{"compound": "YbZn₂P₂ (ytterbium zinc phosphide)", "space_group": "P-3m1", "method": "r²SCAN", "permittivity at 633 nm (ε1)": 11, "permittivity at 633 nm (ε2)": 4.7}
{"compound": "C14H10N2O", "space_group": "P21", "method": "r²SCAN+rVV10", "field gradient Vzz (O) [×10²¹ V/m²]": 13.4, "field gradient's asymmetry (O)": 0.43, "quadrupole coupling size (O) [MHz]": 8.31, "highest NQR line (O) [MHz]": 2.41}
{"compound": "AgAuF₄ (silver gold fluoride)", "space_group": "I4/mcm", "method": "r²SCAN", "electrons per atom (filled shells, Ag 4d)": 9.9, "band centre from the valence band top (filled shells, Ag 4d) [eV]": -0.68, "electrons per atom (filled shells, Au 5d)": 8.7, "band centre from the valence band top (filled shells, Au 5d) [eV]": -3.84, "electrons per atom (filled shells, F 2p)": 5.6, "band centre from the valence band top (filled shells, F 2p) [eV]": -4.30}
{"compound": "MgSO₃", "space_group": "R-3", "method": "r²SCAN", "electron effective mass [electron masses]": 7.20}
{"compound": "CaSe₄Br₆", "space_group": "P-1", "method": "HSE", "computed least direct gap [eV]": 2.46, "computed band gap with spin-orbit coupling [eV]": 2.27}
{"compound": "Sc-Zn-In compound ScZnIn", "space_group": "Imm2", "method": "r²SCAN", "volume [Å³ per atom]": 20.0}
{"compound": "CaCu5-type LaCo5", "space_group": "P6/mmm", "method": "r²SCAN", "mean Bader charge (La) [e]": 1.40, "mean Bader charge (Co) [e]": -0.28}
{"compound": "Ag7Sb9O25", "space_group": "R3m", "method": "r²SCAN", "computed least direct gap [eV]": 1.23, "computed band gap with spin-orbit coupling [eV]": 1.04}
{"compound": "In-Sn compound In₃Sn₄", "space_group": "I4/mmm", "method": "r²SCAN", "nearest neighbours (In–In) [Å]": 3.24, "nearest neighbours (Sn–Sn) [Å]": 3.24}
{"compound": "LaRuSi (lanthanum ruthenium silicide)", "space_group": "P4/nmm", "method": "r²SCAN", "plasma frequency [eV]": 3.56, "rms Fermi velocity [×10⁵ m/s]": 3.75, "resistivity times mean free path [×10⁻¹⁶ Ω m²]": 15.5, "lowest plasma frequency [eV]": 3.37, "highest plasma frequency [eV]": 3.92, "resistivity times mean free path along best axis [×10⁻¹⁶ Ω m²]": 12.5}
{"compound": "K₂Sn₅Cl₁₂ (potassium tin chloride)", "space_group": "C2/m", "system": "recoil-free γ-ray resonance absorption by tin-119", "method": "r²SCAN+rVV10", "mean isomer shift against CaSnO3 or SnO2 [mm/s]": 3.86}
{"compound": "Cr-Zn compound CrZn₈", "space_group": "I4/mmm", "method": "r²SCAN", "mean Bader charge (Cr) [e]": 0.57, "mean Bader charge (Zn) [e]": -0.07}
{"compound": "Sn₂PSe", "space_group": "R-3m", "method": "r²SCAN", "field gradient Vzz (Sn) [×10²¹ V/m²]": 1.71, "field gradient's asymmetry (Sn)": 0.00, "field gradient Vzz (P) [×10²¹ V/m²]": -0.16, "field gradient's asymmetry (P)": 0.00, "field gradient Vzz (Se) [×10²¹ V/m²]": 4.24, "field gradient's asymmetry (Se)": 0.00}
{"compound": "Mg₃Cr₂O₈ (magnesium chromium oxide)", "space_group": "C222₁", "method": "r²SCAN+U", "effective density of valence states at 300 K [per cm³]": 1.4e+21, "distance to the next valence band of its spin [eV]": 0.00, "distance to the valence top of the other spin [eV]": 1.94}
{"compound": "Pt-Ag-Au compound PtAgAu₂", "space_group": "P4/mmm", "method": "r²SCAN", "states at Fermi level with spin-orbit coupling [per eV per atom]": 0.40}
{"compound": "Mn₃Ni₄Ge₄ (manganese nickel germanide)", "space_group": "Immm", "method": "r²SCAN", "states at the Fermi level per eV per atom of its element (Mn 3d)": 0.48, "states at the Fermi level per eV per atom of its element (Ni 3d)": 0.46, "states at the Fermi level per eV per atom of its element (Ge 4s)": 0.043, "states at the Fermi level per eV per atom of its element (Ge 4p)": 0.28}
{"compound": "ZrGaGe", "space_group": "Cmcm", "method": "r²SCAN", "interband ε2 (0.5 eV)": 38, "interband ε2 (0.75 eV)": 27, "interband ε2 (1 eV)": 23, "interband ε2 (1.25 eV)": 19, "interband ε2 (1.5 eV)": 18, "interband ε2 (2 eV)": 20}
{"compound": "BaPt₂B (barium platinum boride)", "space_group": "Ima2", "method": "r²SCAN", "remark": "metallic, and in good metals electrons carry most of the heat", "bulk over shear modulus": 3.38, "longitudinal sound speed [km/s]": 3.49, "transverse sound speed [km/s]": 1.61, "mean sound speed [km/s]": 1.81, "Debye temperature [K]": 195, "minimum lattice thermal conductivity [W/(m K)]": 0.49}
{"compound": "Cu₇V₆O₁₉ (copper vanadium oxide)", "space_group": "P-1", "method": "r²SCAN+U", "effective density of valence states at 300 K [per cm³]": 5e+20, "distance to the next valence band of its spin [eV]": 0.00, "distance to the valence top of the other spin [eV]": 0.01}
{"compound": "Zr-Zn-Ga compound ZrZnGa₆", "space_group": "Cmmm", "method": "r²SCAN", "electrons per atom (filled shells, Ga 4p)": 2.0, "band centre from the Fermi level (filled shells, Ga 4p) [eV]": -3.98}
{"compound": "CsBaNpBr₆ (cesium barium neptunium bromide)", "space_group": "P-31c", "method": "r²SCAN+U", "magnetisation [T]": 0.11}
{"compound": "La-Pd-Cu-Zn compound La₂PdCu₃Zn₄", "space_group": "P-4m2", "method": "r²SCAN", "absorption of a small sphere in water (400 to 700 nm) [μm²/μm³]": 26, "absorption of a small sphere in water (700 to 1350 nm) [μm²/μm³]": 3.7}
{"compound": "DyPtGe2", "space_group": "Immm", "method": "r²SCAN", "formation energy [eV per atom]": -0.94}
{"compound": "Y-Pd-In-Sn compound Y₃Pd₃In₂Sn", "space_group": "Amm2", "method": "r²SCAN", "states at the Fermi level per eV per atom of its element (Y 4d)": 0.73, "states at the Fermi level per eV per atom of its element (Pd 4d)": 0.13, "states at the Fermi level per eV per atom of its element (In 5s)": 0.027, "states at the Fermi level per eV per atom of its element (In 5p)": 0.54, "states at the Fermi level per eV per atom of its element (Sn 5s)": 0.022, "states at the Fermi level per eV per atom of its element (Sn 5p)": 0.34}